Computed values

At the HSE06+D3(BJ)//r²SCAN+rVV10 level, Ta_2/SiO2(101) (α-cristobalite, 2.4 OSiMe3 nm⁻², 2.4 OH nm⁻²) (most favorable adsorption geometry found, cluster unreacted with the surface) (remark: the same calculation in r2SCAN+rVV10 missed its lab check; may include a change of the surface itself; an atom lies within the surface; rests on an intact structure that is metastable against reacting with the surface; the flat form isn't level) shows a binding energy per atom against free atoms (positive if bound) of 2.94 eV.